Task: estimate the PET-MAD-S 1.6 (machine-learned potential) result for Cs3FrI4 [Cmmm].
Answer: heat of formation -1.89 eV/atom

Task: estimate the HSEsol result for Rh2In2Sn [P-3m1] (+1.5% biaxial strain in the (0001) plane).
Answer: calculated electronic band gap 0.00 eV

Task: estimate the HSE06 result for Ti2Co2Al [Immm].
Answer: V/N 13.4 Å3/atom

Task: estimate the PBEsol result for Ru3ZrB [Pm-3m].
Answer: bulk modulus K 257 GPa

Q: What does r2SCAN give for MnF2Cl2 [P2/c] (4.5 GPa) (remark: doubtful: differences from other cells or methods may come from unequal k-meshes, smearings or other settings)?
A: The largest local magnetic moment (spin contribution) is 2.569 μ_B.

Q: What does r2SCAN give for Mg2Zn6S5Se3 [P3m1] (on the lattice of Cd2Zn6S5Se3)?
A: The average nearest-neighbour interatomic distance is 2.396 Å and the ⟨d⟩ from the Mg site to its 4 NNs is 2.509 Å.

Task: estimate the PBEsol result for PbTiZrS2 [Cmcm].
Answer: ρ_calc 6.811 g/cm3, average nearest-neighbour interatomic distance 2.601 Å, unit-cell parameter a 5.770 Å, b lattice parameter 12.05 Å, cell parameter along the c axis 5.757 Å and ⟨d⟩ from the S site to its 4 NNs 2.483 Å

Task: estimate the r2SCAN result for ordered In0.75Ga0.25Bi [I-42m].
Answer: V/N 36.8 Å3/atom

Task: estimate the HSE06 result for W3Ta4 [I4/mmm] (remark: without LO-TO splitting).
Answer: maximum zone-center phonon frequency (no LO-TO splitting) 192 cm-1

Q: What does PBEsol give for Al3P2As [P3m1] (+0.75% [1-100] uniaxial strain)?
A: The E_strained − E_unstrained is 0.400 meV/atom and the uniaxial stress (+ tensile, − compressive) is 0.876 GPa.

Task: estimate the SevenNet-0 (machine-learned potential) result for Hf2NiSi2 [Immm].
Answer: heat of formation -0.85 eV/atom

Q: What does r2SCAN+SOC give for Sc3Zn2Ga [P-3m1]?
A: The V/N is 18.5 Å3/atom.

Q: What does LDA give for α-antimony telluride?
A: The lowest Γ-point phonon frequency excluding acoustic modes (imaginary reported as negative) is 54.52 cm-1.

Task: estimate the r2SCAN result for Ba2SrCu6Al3 [C2/m] (remark: doubtful: the k-mesh, or the interpolation on it, may be too coarse).
Answer: electronic density of states near the Fermi level (within about 0.4 eV) 0.546 states/eV per atom

Q: What does r2SCAN give for Cu2PtNb [P4/mmm]?
A: The V/N is 14.4 Å3/atom.

Q: What does PBEsol give for RhLaSi [P4/nmm]?
A: The V/N is 20.4 Å3/atom.

Task: estimate the HSE06 result for Al5Nb [P6322].
Answer: electronic density of states near the Fermi level (within about 0.4 eV) 0.446 states/eV per atom

Q: What does r2SCAN give for CoCrNb [Imma] (3 GPa) (remark: without LO-TO splitting)?
A: The maximum zone-center phonon frequency (no LO-TO splitting) is 336 cm-1.

Task: estimate the vdW-DF2 result for RuLaSi3 [I4mm].
Answer: heat of formation -0.46 eV/atom

Q: What does r2SCAN+rVV10+SOC give for MgHg2ZnTe4 [Pmm2]?
A: The electron effective mass m* is 0.06 m_0.

Q: What does HSE03 give for ReTi2V9 [Cmmm] (under biaxial strain of +3% in the (010) plane)?
A: The calculated electronic band gap is 0.00 eV.

Q: What does r2SCAN give for KLuO2 [P63/mmc] (+4.5% shear strain between [1-100] and [11-20]) (remark: without LO-TO splitting)?
A: The maximum zone-center phonon frequency (no LO-TO splitting) is 512 cm-1.

Task: estimate the PBEsol result for Ca4GeS5 [I4].
Answer: single-crystal elastic constant C13 19.26 GPa, single-crystal elastic constant C33 132.0 GPa, single-crystal elastic constant C44 28.26 GPa, Poisson's ratio (Hill) 0.232, longitudinal wave speed c_L in a polycrystal 6.097 km s⁻¹ and transverse acoustic velocity v_T in polycrystalline form 3.602 km s⁻¹

Task: estimate the OFR2 result for full-Heusler SnPd2Ti.
Answer: V/N 16.3 Å3/atom